Calculated properties

Q: What does r²SCAN+U give for monoclinic magnesium manganese oxide (MgMn4O8) in C2/m, #12?
A: The average volume per atom is 10.3 Å^3/atom.